[DFT-r2SCAN] Na2W4O13 (P-1): crystallographic density Dx = 6.42 g/cm3, energy above the lowest-energy combination of other phases = 83 meV per atom, E_coh = 5.97 eV atom⁻¹
[r2SCAN+rVV10] ScTi3Sb4 (R-3m): crystallographic density Dx = 6.20 g/cm3, energy above the lowest-energy combination of other phases = 83 meV per atom, E_coh = 4.40 eV atom⁻¹, N(EF) = 0.58 per eV per atom
[r2SCAN+rVV10] CsNi3Te4 (P6/mmm), non-spin-polarized: crystallographic density Dx = 5.51 g/cm3, E_coh = 3.51 eV atom⁻¹, N(EF) = 0.276 per eV per atom
[DFT-r2SCAN] Mn2CoAl (P42/mnm): crystallographic density Dx = 6.24 g/cm3, energy above the lowest-energy combination of other phases = 37 meV per atom, E_coh = 3.98 eV atom⁻¹, N(EF) = 0.44 per eV per atom